Zn₂Mo₃O₈ (101̄3) in P6₃mc, #186 / r²SCAN+U+rVV10 (remark: may be polar) / surface energy: 1.55 J/m2
YAlC (011) in Cmcm, #63 / vdW-DF3-opt2 / surface energy: 1.51 J/m2
cesium hydrosulfide (CsSH) in I4/m, #87, (211)-oriented surface / r²SCAN+rVV10 / surface energy: 0.27 J/m2
CuMg2InSe4 in Cm, (20-1) surface / r2SCAN meta-GGA / surface energy: 0.44 J/m2
Mn₃Ni₅ (010) in Cmmm, #65 / r2SCAN meta-GGA / surface energy: 2.32 J/m2
SrInGeH (011̄1) in P3m1, #156 / r²SCAN+rVV10 (remark: may be polar) / surface energy: 0.96 J/m2
chalcopyrite zinc germanium phosphide (100) in I4̄2d, #122 / r2SCAN meta-GGA / surface energy: 0.98 J/m2
stannite copper zinc germanium selenide (112) in I4̄2m, #121 / r²SCAN+rVV10 (remark: may be polar) / surface energy: 0.61 J/m2
CaNi (0001) in R3̄m, #166 / r²SCAN+rVV10 / surface energy: 0.46 J/m2
NiCu₁₅ (101̄0) in P6̄m2, #187, nonmagnetic calculation / r2SCAN meta-GGA / surface energy: 1.66 J/m2
Sm₂Rh₃Ge (011̄2) in R3̄m, #166 / r2SCAN meta-GGA / surface energy: 1.44 J/m2
HoCuGe (101̄2) in P6₃mc, #186 / r2SCAN meta-GGA / surface energy: 1.37 J/m2